Computed values

When a (010) slab of PdNiSi2 (palladium nickel silicide) (Pmn2_1) (16.0 Å film) is calculated with AM05, the density of states within about 0.2 eV of the Fermi energy is 0.380 states/eV per atom. We ran MACE-MPA-0 (machine-learned potential) on a neutral Si vacancy (V(Si)) (next to 3 Mo, 5 Si and 2 W) in W2MoSi6 (tungsten molybdenum silicide) (Fmmm) (27-atom cell, from the pure elements) and found that its E_form is 2.0 eV. When NbVAs4 (niobium vanadium arsenide) (Cm) is calculated with PET-OMat-S (machine-learned potential), the atomic volume is 17 Å³ per atom. We ran HSE06@PBE on the (001) surface of orthorhombic InS (Pnnm) (3.9 Å film) and found that its CBM depth below vacuum is 3.8 eV.